zinc-blende GaP (F-43m), Te on P's site next to a vacancy of P, in its lowest form at each charge | DD-r2SCAN (remark: not checked against measurements) | relaxation volume in charge state 0 -4.5 Å^3 | lower bound over defect orientations of the formation energy change per unit tensile biaxial strain in the (001) plane, defect charge 0 -64 meV/% | largest (most positive or least negative) strain derivative of the formation energy among defect orientations, (001) biaxial tension, q = 0 215 meV/% | minimum ∂E_form/∂ε over orientations, uniaxial tension along [110] with lateral relaxation, charge state 0 -51 meV/% | strain derivative of the defect formation energy for uniaxial stress along [110] (tensile strain positive), charge state 0, maximum over defect orientations 119 meV/%
amorphous InGaZnO4 with 6.9×10¹⁴ OH/cm², reaction O-Hf(C5H5)(NMe2)2* + H2O → O-Hf(C5H5)(NMe2)(OH)* + HNMe2 (co-reactant's ligand exchange; following O-H* + HfCp(NMe2)3 → O-Hf(C5H5)(NMe2)2* + HNMe2; the grafted Hf is bonded to two O of the surface), A = 1.16 nm² per surface cell | transition-state theory on rev-vdW-DF2//r2SCAN+rVV10 (remark: r2SCAN+rVV10 missed its lab check on barriers; a higher saddle may lie on the way; a lower path may exist; one patch of a glass that a learned potential made; the products lie above the transition state; the saddle may be that of another motion) | log rate (base 10, s⁻¹ per free site) with the gas at 1 Torr as the initial state, at 100 °C 4.7 | log rate (base 10, s⁻¹ per free site) with the gas at 1 Torr as the initial state, at 200 °C 4.4 | log rate (base 10, s⁻¹ per free site) with the gas at 1 Torr as the initial state, at 300 °C 4.2 | log rate (base 10, s⁻¹ per free site) with the gas at 1 Torr as the initial state, at 400 °C 4.1 | log10 of the rate coefficient in s⁻¹ for crossing the barrier out of the adsorbed state at 100 °C 4.8 | log10 of the rate coefficient in s⁻¹ for crossing the barrier out of the adsorbed state at 200 °C 6.8
reaction PH* → H* + P* on Al/Cu-terminated η2-CuAl(001) (axes b < c < a) | r2SCAN+rVV10//rev-vdW-DF2 (remark: not checked against measurements) | surface reaction energy ΔE, each adsorbate in its own cell -0.47 eV
interstitial O near the interface of amorphous Al2O3 on amorphous InGa3Zn2O8, 2.2 Å into the amorphous InGa3Zn2O8 from interface 1, bonded to 1 Al + 1 In + 1 Zn at charge +2, bonded to 2 Al + 1 Ga + 1 Zn at charge -2 | HSE06 (remark: one site in one model; the defect moves or rebonds away from this site; this method missed its lab check) | A_iso(17O) of the atom with the highest spin population, q = +1 -48.3 MHz
the reaction N2H4* + F* → NH2NH* + HF* on Hf/N-terminated HfN(100) | rev-vdW-DF2 (remark: this method missed its lab check; freeing the products takes more than this barrier; a lower minimum lies just before the saddle; probably too high; no saddle, and the path may rise further; a reactant or product has no intact minimum) | barrier along the proposed path, relative to the separately adsorbed reactants 1.45 eV
Ge(100)-(2×1) with one OH and one H coadsorbed on each dimer in a non-alternating arrangement along the row, F atom (in ClF, which has no bond to the surface; bonded to Cl; accepting an H bond from O) of reacted ClF3 (split into ClF (with no bond to the surface) and 2 × F (on Ge)), at a coverage of 0.78/nm² | HSE06 ΔSCF on r2SCAN+rVV10 geometries (remark: not checked against measurements; other products may be lower; less sure, as electrons probably drifted into a level that the hole pulls down; a charge-transfer final state, so the main line may lie higher) | F 1s BE shift from the 3-atom average of F bonded to Cl in gas-phase ClF3 -3.26 eV
amorphous indium gallium oxide with an atomic In:Ga ratio of 2:1, O atom (bonded to 2 In and 1 Ga; 3.72 Å from the defect) at interstitial H (charge -1; as H on metal; nearest metals In at 1.7 Å, Ga at 2.6 Å, In at 2.8 Å, In at 3.0 Å and In at 3.4 Å) | r²SCAN (remark: not checked against measurements; a learned potential made the glass; usually not the lowest form at this charge; includes a lasting rearrangement of the glass; without the cell's charged background, about 0.2 eV higher per unit of positive charge; with the core hole its sign may differ) | initial-state O 1s core-level shift (CLS) from the mean O binding energy in the defect-free film -0.38 eV | initial-state chemical shift of the O 1s XPS binding energy from the same atom's defect-free value -0.37 eV
β-Ga2O3 (C2/m), C on O's site next to Hf on Ga's site, in its lowest form at each charge | HSE06 (remark: not checked against measurements) | algebraically smallest eigenvalue of P_ij, the elastic dipole tensor, in the -1 charge state with E_F at the valence-band edge (positive if the crystal expands) 17.4 eV | P_2 (principal elastic dipole components ordered P_1 ≤ P_2 ≤ P_3, positive = expansive), q = -1, E_F = E_VBM 19.6 eV | largest elastic dipole eigenvalue at charge -1, Fermi energy at the valence-band maximum (positive if the lattice expands) 22.5 eV
amorphous In-Ga-Zn oxide (In:Ga:Zn = 5:1:3), Zn atom (bonded to 4 O; 3.90 Å from the defect) at an O vacancy with one H 3.0 Å away (charge -1; as H on metal; the missing O was bonded to 1 Ga and 2 Zn; the metals nearest to the vacant site are Ga at 1.6 Å, Zn at 1.7 Å, Zn at 2.0 Å, Zn at 3.0 Å and Zn at 3.2 Å) | r²SCAN (remark: not checked against measurements; a learned potential made the glass; it may ionize in a larger cell; metals trap two of the electrons, and in HSE06 such forms are almost never as stable as charge +1; without the cell's charged background, about 0.2 eV higher per unit of positive charge; with the core hole its sign may differ) | initial-state Zn 1s core-level shift (CLS) from the mean Zn binding energy in the defect-free film -0.05 eV | initial-state chemical shift of the Zn 1s XPS binding energy from the same atom's defect-free value -0.02 eV
4H-SiC, Ag_i defect, 4H polytype, charge +1, atom: C with 4 Si at 1.82 to 2.07 Å and 1 Ag at 2.11 Å, 2.1 Å from the defect | HSE06 ΔSCF on r2SCAN geometries (remark: such values missed their lab check) | C 1s binding energy shift with respect to the corresponding site in the pristine bulk 0.71 eV | C 1s XPS chemical shift vs. the mean of all carbon sites in the defect-free crystal 0.68 eV
h-BN, V_N–Be_B, experimental lattice parameters, q = +1, S = 1/2, approximately Cs symmetry | PBEsol on HSE06 geometries (remark: this charge is never the stable one) | summed spin population Σρ(B) 0.78 electrons | summed spin population Σρ(Be) 0.06 electrons | summed spin population Σρ(N) 0.16 electrons
SiO2 (amorphous, OH surface density 4.1/nm²), etch step (*O)SiCl3 + Cl2(g) → *OCl + SiCl4(g) (Cl2 breaking the last Si-O back bond; once the site has reacted with 2 HCl), at the silicon atom that originally has one 1.61 Å Si-O bond and 2.01, 2.03 and 2.04 Å Si-Cl bonds, losing the 1.61 Å bond, 1.45 nm² per cell | r2SCAN+rVV10 (remark: one patch of a glass that a learned potential made; one site of one small amorphous model; the surface is metastable, as it has a lower form) | slab valence band maximum (VBM) including surface states, relative to vacuum, before reaction -8.06 eV | lowest unoccupied level of the slab relative to the vacuum level before reaction -1.65 eV
O vacancy near the interface of the (001) face of monoclinic HfO2 on amorphous SiO2, 6.0 Å into the amorphous SiO2 from interface 1, total charge 0, reaction: Si-Si + HCl → Si-Cl + H-Si | HISS + transition-state theory with a kT/h prefactor (remark: one path at one site in one model; not checked against measurements) | log10 of the ZPE-corrected reverse rate constant in s⁻¹ at 125 °C -13.0 | log10 of the ZPE-corrected reverse rate constant in s⁻¹ at 400 °C -2.2
In-Ga-Zn oxide (amorphous, 3:1:2 metal atomic ratio), O atom (bonded to 1 In, 1 Ga and 2 Zn; to 1 In and 3 Zn without the defect; 2.79 Å from the defect) at interstitial H (charge +1; as a hydroxyl; nearest metals Ga at 2.3 Å, In at 2.7 Å, In at 2.7 Å, In at 2.9 Å and In at 2.9 Å) | LAK on r2SCAN geometries (remark: such values missed their lab check; a learned potential made the glass; includes a lasting rearrangement of the glass; the sign means little, as η is near 1) | ¹⁷O quadrupolar coupling constant C_Q -2.90 MHz
reaction Ni(dmap)2* → Ni(CH3N(CH3)CHCH(CH3)O)(dmap)* + H* on Ni/Si-terminated NiSi(111) precovered with 3.9 I per nm², 1.54 nm² cell, dmap: 1-dimethylamino-2-propoxide | r2SCAN+rVV10//rev-vdW-DF2 (remark: the same calculation in rev-vdW-DF2 missed its lab check on clean surfaces' barriers; the barrier may be far too high, as the path may not begin at the reactant's lowest pose; the layer rearranges into a higher form than its reference, and a lower one may exist; the clean surface was searched harder than the layer) | change in apparent activation energy relative to the clean surface, both measured from the gas phase 1.10 eV
cubic Mo3Al intermetallic (Pm-3n), helium trapped by the molybdenum vacancy, V_Mo-trapped He, 10 Mo/4 Al coordination, V_Mo formation counted, referenced to He(g) and pure Mo | r²SCAN (remark: not checked against measurements) | solution energy without ZPE correction 4.86 eV | zero-point-corrected energy of solution ΔE_sol 4.94 eV